First-principles data

crystal & space group & case & theory & transverse speed of sound in a polycrystal [km/s] & elastic Debye temperature [K] \\
\hline
Nb$_{2}$Ir$_{3}$Ru$_{3}$ & No. 187 & SL with (m, n) = (1, 1) & DFT-PBEsol & 3.322 & 452.2 \\
SrPbH$_{2}$O$_{2}$ClBr & No. 156 & SL with (m, n) = (1, 1) & DFT-PBEsol & 1.681 & 211.2 \\
SrCaGe$_{2}$N$_{2}$ & No. 99 & SL with (m, n) = (1, 1) & DFT-PBEsol & 3.064 & 395.2 \\
Co$_{6}$NiPt & No. 123 & SL with (m, n) = (1, 1) & DFT-PBEsol & 3.218 & 478.8 \\
MgIrRuCoC & No. 47 & SL with (m, n) = (1, 1) & DFT-PBEsol & 3.641 & 524.0 \\
ZrVPt$_{4}$Ga$_{2}$ & No. 187 & SL with (m, n) = (1, 1) & DFT-r2SCAN & 1.887 & 250.3 \\
InAl$_{2}$GaAsPSb$_{2}$ & No. 1 & SL with (m, n) = (1, 1) & PET-OMat-S (machine-learned potential) & 2.624 & 288.8 \\